1. C54-titanium disilicide, (001) surface, d$_{slab}$ = 8.6 Å: WC (remark: doubtful: it includes the strain energy of another functional's geometry) specific surface energy 2.1 J/m^2
2. face-centered cubic palladium, (001) surface, d$_{slab}$ = 9.8 Å: revPBE (remark: doubtful: it includes the strain energy of another functional's geometry) specific surface energy 1.4 J/m^2; vs experiment: Pd (fcc, Fm-3m): mean surface energy = 2.1 J/m²
3. ordered Cd$_{0.5}$Zn$_{0.5}$Te [Cm], (010) surface, d$_{slab}$ = 4.4 Å: PBEsol specific surface energy 0.2 J/m^2
4. VBC [P-6m2], (11-20) surface, d$_{slab}$ = 5.5 Å: PBE (remark: doubtful: it includes the strain energy of another functional's geometry) specific surface energy 1.5 J/m^2
5. cadmium metaarsenate (CdAs$_{2}$O$_{6}$) [P-31m], (11-20) surface, d$_{slab}$ = 4.9 Å: PBEsol specific surface energy 0.8 J/m^2
6. gallium(III) sulfide (Ga$_{2}$S$_{3}$) [Imm2], (100) surface, d$_{slab}$ = 7.3 Å: MACE-MPA-0 (machine-learned potential) specific surface energy 0.3 J/m^2
7. ordered InP$_{0.6}$As$_{0.4}$ [I-4m2], (100) surface, d$_{slab}$ = 6.4 Å: PET-OMat-S (machine-learned potential) specific surface energy 0.6 J/m^2
8. rock-salt hafnium nitride, (001) surface, d$_{slab}$ = 6.8 Å: r2SCAN (remark: doubtful: it includes the strain energy of another functional's geometry) specific surface energy 1.7 J/m^2
9. Co$_{2}$NiSi$_{6}$ [P-3m1], (10-10) surface, d$_{slab}$ = 13.0 Å: PET-MAD-S 1.6 (machine-learned potential) specific surface energy 2.0 J/m^2
10. rutile-type CaBr2 [P42/mnm], (001) surface, 11.0 Å film: MACE-MPA-0 (machine-learned potential) specific surface energy 0.3 J/m^2
11. cuprite (copper(I) oxide), (111) surface, d$_{slab}$ = 9.9 Å: LDA (remark: doubtful: it includes the strain energy of another functional's geometry) specific surface energy 1.1 J/m^2
12. ordered Hf$_{0.6}$Zr$_{0.4}$ [C2/m], (001) surface, d$_{slab}$ = 7.2 Å: PET-OMat-S (machine-learned potential) specific surface energy 1.7 J/m^2
13. rock-salt rubidium bromide [Fm-3m], (110) surface, d$_{slab}$ = 14.9 Å: SevenNet-l3i5+D3(BJ) (machine-learned potential) specific surface energy 0.3 J/m^2
14. alpha-iron(III) oxide [R-3c], (0001) surface, d$_{slab}$ = 8.8 Å: PBEsol (remark: doubtful) specific surface energy 1.4 J/m^2; vs experiment: Fe2O3 (R-3c): mean surface energy = 1.357 J/m²
15. In$_{3}$PAsSb [Imm2], (100) surface, d$_{slab}$ = 4.4 Å: PBEsol specific surface energy 0.5 J/m^2
16. B2 MgAg, (110) surface, d$_{slab}$ = 9.3 Å: PBE (remark: doubtful: it includes the strain energy of another functional's geometry) specific surface energy 0.8 J/m^2